compound  symmetry  system  theory  remark  highest zone-center phonon frequency [cm⁻¹]
ZnHgSTe  No. 25  +4.5% shear strain between [100] and [001]  DFT (r2SCAN)  without LO-TO splitting  241